Simulation summary

Pt₅Al₂B (space group I4̄2m) was studied in r2SCAN, where its ΔE_f equals -0.66 eV/atom.